According to r2SCAN, Fe3ZnC in R-3m has a net magnetic moment of 0.00 μB/atom.

At the PBE level, NdMgZn2 in Fm-3m (remark: 4f moments left out) shows a net magnetic moment of 0.00 μB/atom.

At the PBE level, CuZr4S8 in F-43m shows a net magnetic moment of 0.00 μB/atom.

At the r2SCAN level, MgNiSe2 in P-3m1 shows a net magnetic moment of 0.00 μB/atom.

According to r2SCAN, Ti4MoAl4 in I4/mmm has a net magnetic moment of 0.00 μB/atom.

According to r2SCAN+rVV10, Tl2ThCl6 in C2/c has a net magnetic moment of 0.00 μB/atom.

At the PBE level, ordered Zr0.5Ti0.5O2 in I-4m2 shows a net magnetic moment of 0.00 μB/atom.

At the r2SCAN level, Cs2LiVS4 in Fddd shows a net magnetic moment of 0.00 μB/atom.